Simulation summary

At the rev-vdW-DF2//r2SCAN+rVV10 level, the reaction O-H* + Ru(acac)3 → O-Ru(acac)2* + Hacac (Ru(acac)3 = tris(acetylacetonato)ruthenium) at a full inhibitor layer of bis(dimethylamino)dimethylsilane (bound by SiMe2(NMe2)2 + H* → SiC4H12N* + C2H7N; 2.1 per nm²), less one molecule per cell, on amorphous SiO₂ surface bearing 4.1 OH groups per nm² (A = 1.45 nm² per cell) (remark: not checked against measurements; one patch of a glass that a learned potential made; the reference layer relaxed to a lower form; the slab has a lower form) shows an apparent barrier (transition state vs. separated reactants) of 0.26 eV, an activation barrier relative to the adsorbed state of 1.35 eV, a reaction energy before product desorption, relative to the separated reactants of -0.21 eV and a reaction energy between isolated reactants and isolated products of 0.78 eV.
At the ωB97M-V//r2SCAN+rVV10 level, the reaction [C2H3O2]* + Ru(dmbd)(CO)3 → [C2H3O2]Ru(dmbd)(CO)2* + CO (Ru(dmbd)(CO)3 = tricarbonyl(2,3-dimethylbutadiene)ruthenium) at a full inhibitor layer of acetic acid (bound by AcOH + NH2* → C2H3O2* + NH3; 4.3 per nm²) on amorphous Si₃N₄ with 4.3 NH₂ and 4.3 NH per 100 Å² of surface (A = 1.16 nm² per cell) (remark: not checked against measurements; from a constrained structure, not a true saddle; its edge-sharing tetrahedra may be unusually reactive; one patch of a glass that a learned potential made; the slab has a lower form; the true top may be higher) shows an apparent barrier (transition state vs. separated reactants) of 1.07 eV and an activation barrier relative to the adsorbed state of 1.87 eV.
At the rev-vdW-DF2//r2SCAN+rVV10 level, the reaction [C2H3O2]* + MoO2Cl2 → Cl* + [C2H3O2]MoO2Cl* at a full inhibitor layer of acetic acid (bound by AcOH → C2H3O2* + ½ H2; 7.4 per nm²) on clean tungsten (110) surface (A = 1.48 nm² per cell) (remark: not checked against measurements; an unconfirmed saddle) shows an apparent barrier (transition state vs. separated reactants) of 1.45 eV.
According to optB88-vdW//r2SCAN+rVV10, the reaction Ru(tmm)(CO)3 → C7H5O3Ru* + H* (by C-H scission; Ru(tmm)(CO)3 = tricarbonyl(trimethylenemethane)ruthenium) at a full inhibitor layer of trimethoxy(propyl)silane (bound by Si(nPr)(OMe)3 → SiC6H15O3* + ½ H2; 1.9 per nm²) on clean ruthenium (0001) surface (A = 1.57 nm² per cell) (remark: not checked against measurements; an unconfirmed saddle; the inhibitors move aside, over an unknown barrier) has an apparent barrier (transition state vs. separated reactants) of 0.27 eV, an activation barrier relative to the adsorbed state of 0.92 eV and a transition-state destabilization by the inhibitor (positive if raised), inhibited minus uninhibited surface at their respective best sites of 2.99 eV.
At the r2SCAN+rVV10 level, the reaction O-H* + HfCl4 → O-HfCl3* + HCl at a full inhibitor layer of benzenethiol (bound by PhSH + OH* → C6H5S* + H2O; 4.2 per nm²) on amorphous HfO₂ surface bearing 6.7 OH groups per nm² (A = 1.19 nm² per cell) (remark: not checked against measurements; from a constrained structure, not a true saddle; one patch of a glass that a learned potential made; other bonds change too) shows an apparent barrier (transition state vs. separated reactants) of 1.38 eV, an activation barrier relative to the adsorbed state of 1.96 eV and a transition-state destabilization by the inhibitor (positive if raised), inhibited minus uninhibited surface at their respective best sites of 3.03 eV.
According to rev-vdW-DF2//r2SCAN+rVV10, the reaction Hf(NMe2)4 → C8H23HfN4* + H* (by C-H scission, on the surface's metal atoms; Hf(NMe2)4 = tetrakis(dimethylamido)hafnium) at a full inhibitor layer of acetic acid (bound by AcOH → C2H3O2* + ½ H2; 5.6 per nm²) on clean TiN(100) surface (A = 1.78 nm² per cell) (remark: not checked against measurements; from a constrained structure, not a true saddle) has an apparent barrier (transition state vs. separated reactants) of 2.80 eV and a transition-state destabilization by the inhibitor (positive if raised), inhibited minus uninhibited surface at their respective best sites of 4.31 eV.
At the optB88-vdW//r2SCAN+rVV10 level, the reaction Mo(CO)6 → Mo(CO)5* + CO at a full inhibitor layer of methanethiol (bound by MeSH + OH* → CH3S* + H2O; 4.5 per nm²), less one molecule per cell, on amorphous Al₂O₃ surface bearing 7.2 OH groups per nm² (A = 1.11 nm² per cell) (remark: not checked against measurements; from a constrained structure, not a true saddle; one patch of a glass that a learned potential made; the slab has a lower form) shows an apparent barrier (transition state vs. separated reactants) of 1.55 eV and an activation barrier relative to the adsorbed state of 2.40 eV.